Computed values

At the LDA level, Ba₃PbSbSe₂Br (Immm) shows an electronic DOS in a window of about ±0.4 eV centered on the Fermi energy of 0.167 states/eV per atom.

According to HSE, Ga₂AlIn₄P₇ (Imm2) has a ρ_calc of 4.290 g/cm3, a mean nearest-neighbor separation of 2.416 Å, a unit cell dimension a of 4.034 Å, a b of 28.31 Å, a c of 5.710 Å and an average bond length from Al to its 4 closest atoms of 2.378 Å.

According to HSE, Zn₄Cu (I4/mmm) has a V/N of 14.2 Å³/atom.

According to HSE, L10 TaIr has an elastic stiffness constant C13 of 210.7 GPa, an elastic stiffness constant C33 of 536.4 GPa, an elastic stiffness constant C44 of 145.5 GPa, an isotropic Poisson ratio (VRH) of 0.326, a longitudinal acoustic velocity (polycrystalline average) of 4.849 km/s and a polycrystalline shear wave velocity of 2.462 km/s.

At the GW (G0W0@r2SCAN) level, CdMn₂TiO₆ (R3) shows a calculated electronic band gap of 2.27 eV.

According to LDA+SOC, AgCuZnGeTe₄ (I4̄) (+1.5% equibiaxial strain in (001)) has an electronic DOS in a window of about ±0.2 eV centered on the Fermi energy of 0.126 states/eV per atom.

According to r²SCAN, hafnium orthosilicate (P2₁/m) has an elastic Debye temperature θD of 485.9 K.

According to WC, lutetium monosilicide (Cmcm) has an electronic DOS in a window of about ±0.2 eV centered on the Fermi energy of 0.462 states/eV per atom.